## Mo(110), with half a layer of O in threefold hollows (2×1), C atom (bonded to 3 H and Si; one of 3 alike) of intact adsorbed SiHMe3, coverage 0.89 per nm²
PBEsol ΔSCF on r2SCAN+rVV10 geometries results
remark: not checked against measurements; at best metastable, as a reacted form is lower; the hole is probably overscreened in this small cell
core-level C 1s binding-energy shift (relative to C bonded to 3 H and Si in gaseous SiHMe3, after adding the adsorbate-free surface's work function): -0.61 eV

## hydroxylated w-ZnO(0001) with a bridging OH coverage of 5.6 nm⁻², C atom (in C2H6GaO; bonded to 3 H and C) of the adsorbed product of the step O-GaEt2* + H2O → O-GaEt(OH)* + C2H6 (earlier: GaEt3 binds at O-H and loses Et as C2H6), adsorption density 0.92 nm⁻²
PBEsol ΔSCF on r2SCAN+rVV10 geometries results
remark: not checked against measurements; the slab has an unscreened polarization field; the product may have lower forms
ΔBE(C 1s) vs. C bonded to 3 H and C in GaEt3(g): -1.80 eV

## am-SiO₂ with a surface OH concentration of 4.1 per nm², C atom (bonded to 3 H and C; C-C 1.52 Å; one of 2 alike) of intact adsorbed Hf(NEtMe)4, adsorption density 0.69 nm⁻²
HSE06 ΔSCF on r2SCAN+rVV10 geometries results
remark: not checked against measurements; one small patch, and a learned potential made the glass; the surface is metastable, as it has a lower form; at best metastable, as a reacted form is lower
carbon 1s core-electron binding energy shift (ΔCEBE) from the C site with 3 H and one C as bonded neighbours in an isolated TEMAH molecule: -0.29 eV

## diamond cubic Si, pair made of a C interstitial defect and a H interstitial defect (Cᵢ–Hᵢ), charge +1, atom: C with 1 H at 1.10 Å and 3 Si at 1.80 to 1.92 Å, part of the defect
r2SCAN ΔSCF results
remark: such values missed their lab check; one k-point can split like atoms by about 0.3 eV
C 1s core-level shift with respect to C_Si in the 0 charge state: -0.46 eV
initial-state contribution to the C 1s core-level shift relative to substitutional C on the Si site in charge state 0: -0.90 eV
final-state contribution to the C 1s core-level shift relative to C on the Si site in charge state 0: 0.44 eV

## pristine (0001) facet of α-phase Al₂O₃, C atom (bonded to 3 H and S) of intact adsorbed MeSH, adsorption density 0.73 nm⁻²
PBEsol ΔSCF on r2SCAN+rVV10 geometries results
remark: not checked against measurements
core-level C 1s binding-energy shift (relative to C bonded to 3 H and S in gaseous MeSH): -0.31 eV

## β-Si₃N₄ (0001) facet functionalized with NH₂ at 6.0/nm² and NH at 6.0/nm², C atom (in C10H24N3W; bonded to 3 H and C; one of 6 alike) of the adsorbed product of the step N-H* + W(NtBu)2(NMe2)2 → N-W(NtBu)2(NMe2)* + HNMe2, adsorption density 0.67 nm⁻²
r2SCAN ΔSCF on r2SCAN+rVV10 geometries results
remark: not checked against measurements; the product may have lower forms
core-level C 1s binding-energy shift (relative to C bonded to 3 H and C in gaseous W(NtBu)2(NMe2)2): -0.83 eV
initial-state part of the C 1s shift (relative to C bonded to 3 H and C in gaseous W(NtBu)2(NMe2)2): -0.16 eV
final-state (screening) part of the C 1s shift (relative to C bonded to 3 H and C in gaseous W(NtBu)2(NMe2)2): -0.67 eV

## bare Ru(0001), C atom (in CH3; bonded to 3 H, and to 3 Ru of the surface) of the adsorbed product of the step InMe3 → InMe2* + Me*, coverage 0.99 per nm²
r2SCAN ΔSCF on r2SCAN+rVV10 geometries results
remark: not checked against measurements; the product may have lower forms
work-function-corrected C 1s BE shift (adsorbate-free surface Φ added) relative to C coordinated to 3 H and one In in trimethylindium (TMI) vapor: -0.20 eV
initial-state part of the C 1s shift (relative to C bonded to 3 H and In in gaseous InMe3, after adding the adsorbate-free surface's work function): 2.62 eV
final-state (screening) part of the C 1s shift (relative to C bonded to 3 H and In in gaseous InMe3, after adding the adsorbate-free surface's work function): -2.82 eV

## Ir(111), with a quarter layer of O in fcc hollows (2×2), C atom (bonded to 3 H and C; one of 2 alike) of intact adsorbed acetylacetone (enol), coverage 0.98 per nm²
PBEsol ΔSCF on r2SCAN+rVV10 geometries results
remark: not checked against measurements; a bond of the surface opens
core-level C 1s binding-energy shift (relative to C bonded to 3 H and C in gaseous Hacac, 1.49 Å from its heavy neighbour, after adding the adsorbate-free surface's work function): -1.25 eV

## AlN(0001) with 75% NH₂ and 25% NH₃ on the top-layer Al sites, C atom (in C2H3O2, which has no bond to the surface; bonded to 3 H and C) of reacted acetic acid (split into C2H3O2 (with no bond to the surface) and H (on N)), adsorption density 1.00 nm⁻²
PBEsol ΔSCF on r2SCAN+rVV10 geometries results
remark: not checked against measurements; the slab has an unscreened polarization field; other products may be lower
C 1s binding energy shift relative to C bonded to 3 H and C in gas-phase AcOH: -2.79 eV

## rutile SnO₂ (P4₂/mnm), C atom occupying an O lattice site (CO), charge +4, atom: C with 3 O at 1.43 to 1.45 Å and 1 Sn at 2.35 Å, part of the defect
HSE06 ΔSCF on r2SCAN geometries results
remark: such values missed their lab check; metastable, as the same atoms form a lower defect; a lower, rearranged state exists
C 1s core-level shift with respect to C_O in the +2 charge state: 1.02 eV

## pristine C54 TiSi₂(001), C atom (bonded to H, 2 C and Ru, and to Ti of the surface; C-C 1.44 Å, C-Ru 2.22 Å, C-surface Ti 2.52 Å) of intact adsorbed RuCp2, adsorption density 0.64 nm⁻²
r2SCAN ΔSCF on r2SCAN+rVV10 geometries results
remark: not checked against measurements; the thin slab distorts; the surface is metastable, as it has a lower form; partly dissociated, with a bond stretched by over 18%
C 1s core-level shift (CLS) referenced to C with one H, 2 C and one Ru as neighbors in the free ruthenocene molecule, with the adsorbate-free substrate's work function added: -1.17 eV
initial-state part of the C 1s shift (relative to C bonded to H, 2 C and Ru in gaseous RuCp2, after adding the adsorbate-free surface's work function): 1.12 eV
final-state (screening) part of the C 1s shift (relative to C bonded to H, 2 C and Ru in gaseous RuCp2, after adding the adsorbate-free surface's work function): -2.29 eV

## clean (110) surface of RuAl, C atom (in C11H22HfN3; bonded to H and 2 C, and to Ru of the surface; one of 2 alike) of reacted HfCp(NMe2)3 (split into C11H22HfN3 (on Al and Ru) and H (on Ru)), adsorption density 1.00 nm⁻²
RPBE ΔSCF on r2SCAN+rVV10 geometries results
remark: not checked against measurements; other products may be lower
core-level C 1s binding-energy shift (relative to C bonded to H, 2 C and Hf in gaseous HfCp(NMe2)3, after adding the adsorbate-free surface's work function): -1.29 eV

## hydroxylated monoclinic HfO2(001), with 7.6 bridging OH per nm², C atom (in C6H16HfN2; bonded to 2 H, N and C; one of 2 alike) of the adsorbed product of the step O-H* + O-Hf(NEtMe)3* → (O)2Hf(NEtMe)2* + HNEtMe (earlier: Hf(NEtMe)4 binds at O-H and loses NEtMe as HNEtMe), coverage 0.95 per nm²
r2SCAN ΔSCF on r2SCAN+rVV10 geometries results
remark: not checked against measurements; the product may have lower forms
C 1s XPS peak shift in binding energy, referenced to C with bonds to 2 H, N and C in Hf(NEtMe)4 vapour: -0.09 eV
initial-state part of the C 1s shift (relative to C bonded to 2 H, N and C in gaseous Hf(NEtMe)4): 0.65 eV
final-state (screening) part of the C 1s shift (relative to C bonded to 2 H, N and C in gaseous Hf(NEtMe)4): -0.74 eV

## clean amorphous InGaZnO₄, C atom (in C9H17N2Zr; bonded to H, 2 C and Zr; one of 5 alike) of reacted ZrCp(NMe2)3 (split into C9H17N2Zr (on O and Zn) and C2H6N (on Ga)), adsorption density 0.86 nm⁻²
PBEsol ΔSCF on r2SCAN+rVV10 geometries results
remark: not checked against measurements; one small patch, and a learned potential made the glass; other products may be lower
core-level C 1s binding-energy shift (relative to C bonded to H, 2 C and Zr in gaseous ZrCp(NMe2)3): 1.28 eV

## clean, distorted cubic TaN(100) surface, C atom (bonded to 2 C and O, and to Ta of the surface) of intact adsorbed hexafluoroacetylacetone (enol), adsorption density 0.65 nm⁻²
r2SCAN ΔSCF on r2SCAN+rVV10 geometries results
remark: not checked against measurements; the thin slab distorts; the surface is metastable, as it has a lower form; the slab is probably too thin, so it may be 0.4 eV off
core-level C 1s binding-energy shift (relative to C bonded to O and 2 C in gaseous Hhfac, 1.31, 1.36 and 1.52 Å from its heavy neighbours, after adding the adsorbate-free surface's work function): -4.65 eV
initial-state part of the C 1s shift (relative to C bonded to O and 2 C in gaseous Hhfac, 1.31, 1.36 and 1.52 Å from its heavy neighbours, after adding the adsorbate-free surface's work function): -2.18 eV
final-state (screening) part of the C 1s shift (relative to C bonded to O and 2 C in gaseous Hhfac, 1.31, 1.36 and 1.52 Å from its heavy neighbours, after adding the adsorbate-free surface's work function): -2.47 eV

## hydroxylated hexagonal La2O3(0001), with 10.0 OH per nm², C atom (in C9H17N2Zr; bonded to 3 H and N; one of 4 alike) of the adsorbed product of the step O-H* + ZrCp(NMe2)3 → O-Zr(C5H5)(NMe2)2* + HNMe2, coverage 0.83 per nm²
HSE06 ΔSCF on r2SCAN+rVV10 geometries results
remark: not checked against measurements; one of several forms of this termination; the surface is metastable, as it has a lower form; the product may have lower forms; a little less sure, as it converged slowly
C 1s core-level shift (CLS) referenced to C with 3 H and one N as bonded neighbors in an isolated ZrCp(NMe2)3 molecule: -1.73 eV

## adsorbate-free Rh (111) facet, C atom (bonded to 3 H and C) of intact adsorbed acetic acid, adsorption density 1.01 nm⁻²
RPBE ΔSCF on r2SCAN+rVV10 geometries results
remark: not checked against measurements; the hole is probably overscreened in this small cell; a charge-transfer final state, so the main line may lie higher
chemical shift of the carbon 1s binding energy relative to C with 3 H and one C as neighbours in AcOH vapour after adding the work function of the surface without adsorbate: -0.64 eV

## N-incorporated SiO₂ on 4H-SiC(11-20), C atom (bonded to 4 Si at 1.88 to 1.89 Å; 6.8 Å into the 4H-SiC from the interface) in a stack
HSE06 ΔSCF results
remark: atoms' shifts narrowly missed their lab check; one small model of the interface
C 1s binding energy shift relative to the average inside the 4H-SiC: -0.01 eV

## C (Fd-3m), Mg on C's site next to interstitial C, charge -2, atom: C with 3 C at 1.33 to 1.39 Å, bonded to the defect's own C
HSE06 ΔSCF on r2SCAN geometries results
remark: such values missed their lab check
change in carbon 1s binding energy from its perfect-crystal value: -6.61 eV